Task: estimate the DFT-r2SCAN result for AgCrF6 (No. 2).
Answer: formation energy -2.22 eV/atom